First-principles data

initially clean InP(110) after adsorption of 2.7 I atoms per nm², 1.47 nm² cell
functional: r²SCAN+rVV10
remark: a rebuilt layer, which a real surface needn't reach
mean Bader charge before the modification, lifted surface In bonded to 2 I of the added atoms: 0.87 e
mean Bader charge after the modification, lifted surface In bonded to 2 I of the added atoms: 1.02 e
mean d(In–P) of intact back bonds before modification (lifted surface In bearing 2 added I): 2.509 angstrom
d_avg of uncleaved indium–phosphorus back bonds once the surface is modified (lifted surface In carrying 2 added I): 2.602 angstrom

TiO2-terminated tetragonal SrTiO3(001), initially clean, with 7.4 HCl nm⁻² adsorbed, 1.21 nm² cell
functional: r²SCAN+rVV10
remark: a rebuilt layer, which a real surface needn't reach
pre-modification mean Bader charge of surface O that becomes bonded to 1 added H: -1.25 e
q_O from Bader analysis, averaged over surface O with 1 bonded added H, after modification: -1.30 e
mean length of the intact back bonds to Sr, Ti before the modification (surface O bonded to 1 H of the added atoms): 2.311 Å
mean length of the intact back bonds to Sr, Ti after the modification (surface O bonded to 1 H of the added atoms): 2.513 Å